Calculated properties

| compound | system | method | remark | result |
|---|---|---|---|---|
| NiAl (CsCl prototype), Σ5 (310)[001] symmetric tilt GB, Cl on Al site | one segregated atom for every 0.78 nm² of boundary | DFT (PBEsol) | not checked against measurements; a lower, rearranged form isn't counted | Rice-Wang change in work of separation per solute atom, solute at its most stable site on either fracture surface (negative if embrittling) -2.73 eV |
| interfacial Ru at coincident Cu(111)/w-AlN(000-1) (N-terminated) | one solute per 0.72 nm² of interface, lattice-matched at 13:9 surface cells with a 13.9° twist, mismatch strain of -2.2% and -2.2% taken up by AlN | DFT (r2SCAN) | this method missed its lab check; an idealized interface, with no sites tried inside the AlN; the fracture surfaces are metastable; a lower, rearranged form isn't counted; the conductor would break within itself first; includes a transfer of charge that parted faces wouldn't have | Rice-Wang ΔW_sep per solute, solute retained on the cleaved AlN surface (< 0 embrittling) -0.63 eV; ΔW_sep (solute on the AlN fracture surface) -0.14 J m⁻² |
| In at the Σ7 (21-30)[0001] symmetric tilt grain boundary in hcp Ru | one solute atom per 0.61 nm² | DFT (PBEsol) | only its sign in r2SCAN was checked against measurements; the host has moments that may be an artifact | Rice-Wang change in work of separation per solute atom, solute at its most stable site on either fracture surface (negative if embrittling) -1.23 eV |
| Si substituting for Al at the Σ3 (112)[1-10] symmetric tilt grain boundary in CsCl-type RuAl | one solute atom per 0.87 nm² | DFT (r2SCAN) | not checked against measurements; the host has moments that may be an artifact | Rice-Wang change in work of separation per solute atom, solute at its most stable site on either fracture surface (negative if embrittling) -0.19 eV; W_sep(segregated) − W_sep(clean), solute at the lowest-energy site on either fracture surface -0.03 J m⁻²; E(solute at its most stable site on either fracture surface) − E(solute substituted in bulk RuAl) -0.10 eV |
| interstitial O at the coincidence interface of tetragonal WSi2(110) with Ti-terminated TiN(111) | one solute atom per 0.71 nm², matched at 4:9 surface cells, rotated by 0.2°, TiN strained by 1.2% and 0.4% | DFT (r2SCAN) | this method missed its lab check; an idealized interface, with no sites tried inside the TiN; the conductor would break within itself first | Rice-Wang ΔW_sep per solute, solute retained on the cleaved WSi2 surface (< 0 embrittling) -0.85 eV; ΔW_sep (solute on the WSi2 fracture surface) -0.19 J m⁻² |
| Pd at the Σ5 (210)[001] symmetric tilt grain boundary in bcc Mo | one solute atom per 0.89 nm² | DFT (r2SCAN) | only its sign was checked against measurements | Rice-Wang change in work of separation per solute atom, solute left in its as-cleaved position (negative if embrittling) -0.17 eV; segregation-induced change in ideal work of fracture per unit area, solute staying at its as-cleaved site -0.03 J m⁻² |
| phosphorus impurity at the CSL Σ3 (112)[1-10] symmetric tilt boundary in face-centred cubic iridium | areal solute density 1/0.72 nm⁻² | DFT (PBEsol) | only its sign in r2SCAN was checked against measurements | Rice-Wang change in work of separation per solute atom, solute left in its as-cleaved position (negative if embrittling) -2.57 eV |
| B at the coincidence interface of Ru(0001) with Al-terminated α-Al2O3(0001) | one solute atom per 0.76 nm², matched at 3:1 surface cells, rotated by 30°, Al2O3 strained by -1.6% and -1.6% | DFT (PBEsol) | the same calculation in r2SCAN missed its lab check; an idealized interface, with no sites tried inside the Al2O3; the cell's two interfaces act on each other across the thin layer; a lower structure may exist | Rice-Wang change in cleavage work per impurity atom (negative when embrittling), impurity left on the Ru side of the cleaved interface -0.64 eV |
| B at the coincidence interface of Rh(111) with β-Si3N4(0001) | one solute atom per 1.56 nm², matched at 25:3 surface cells, rotated by 30°, Si3N4 strained by 2% and 2% | DFT (PBEsol) | the same calculation in r2SCAN missed its lab check; an idealized interface, with no sites tried inside the Si3N4 | Rice-Wang change in cleavage work per impurity atom (negative when embrittling), impurity left on the Rh side of the cleaved interface 0.54 eV |
| N at the coincidence interface of Cu(111) with N-terminated WC-type TaN(0001) | one solute atom per 0.66 nm², matched at 4:3 surface cells, rotated by 30°, TaN strained by -0.6% and -0.6% | RPBE | the same calculation in r2SCAN missed its lab check; an idealized interface, with no sites tried inside the TaN; the fracture surfaces are metastable | Rice-Wang ΔW_sep per solute, solute retained on the cleaved TaN surface (< 0 embrittling) -1.21 eV |
| Cl substituting for Si at the coincidence interface of C54 TiSi2(001) with Si-terminated 3C-SiC(111) | one solute atom per 0.59 nm², matched at 3:7 surface cells, rotated by 10.7°, SiC strained by 1.6% and 1%, with a the shortest axis and c the longest | DFT (PBEsol) | the same calculation in r2SCAN missed its lab check; an idealized interface, with no sites tried inside the SiC | Rice-Wang ΔW_sep per solute, solute retained on the cleaved TiSi2 surface (< 0 embrittling) -2.08 eV |
| interstitial C at the Si-terminated NiSi2(111)–Ta-terminated WC-type TaN(0001) coincidence boundary | one solute per 0.88 nm² of interface, lattice-matched at 7:12 surface cells with a 10.9° twist, mismatch strain of -1% and -1% taken up by TaN | DFT (r2SCAN) | this method missed its lab check; an idealized interface, with no sites tried inside the TaN; the host has moments that may be an artifact; the conductor would break within itself first | Rice-Wang ΔW_sep per solute, solute retained on the cleaved NiSi2 surface (< 0 embrittling) 1.41 eV; ΔW_sep (solute on the NiSi2 fracture surface) 0.26 J m⁻² |
| Mg at the Rh(111)/TiN(111) coincidence interface with Ti-terminated TiN | one solute per 1.00 nm² of interface, lattice-matched at 16:13 surface cells with a 13.9° twist, mismatch strain of -0.4% and -0.4% taken up by TiN | DFT (PBEsol) | the same calculation in r2SCAN missed its lab check; an idealized interface, with no sites tried inside the TiN; the conductor would break within itself first | Rice-Wang change in cleavage work per impurity atom (negative when embrittling), impurity left on the Rh side of the cleaved interface -0.74 eV |
| chlorine at the Σ7 (111) twist boundary in face-centered cubic copper | areal solute density 1/1.16 nm⁻² | RPBE | only its sign in r2SCAN was checked against measurements | Rice-Wang change in work of separation per solute atom, solute left in its as-cleaved position (negative if embrittling) -2.40 eV |
| chlorine substituting for silicon at the Σ5 (210)[001] symmetric tilt grain boundary in fluorite NiSi2 | areal solute density 1/1.30 nm⁻² | RPBE | not checked against measurements; the cut leaves faces that lie above the crystal's plain ones | Rice-Wang change in work of separation per solute atom, solute left in its as-cleaved position (negative if embrittling) -1.78 eV |
| S_Si at the NiSi2(111)/3C-SiC(111) coincidence interface with Si termination on both sides | one solute per 1.13 nm² of interface, lattice-matched at 9:13 surface cells with a 13.9° twist, mismatch strain of 2.9% and 2.9% taken up by SiC | DFT (r2SCAN) | this method missed its lab check; an idealized interface, with no sites tried inside the SiC; the conductor would break within itself first; includes a transfer of charge that parted faces wouldn't have | Rice-Wang ΔW_sep per solute, solute retained on the cleaved SiC surface (< 0 embrittling) -1.74 eV; ΔW_sep (solute on the SiC fracture surface) -0.25 J m⁻² |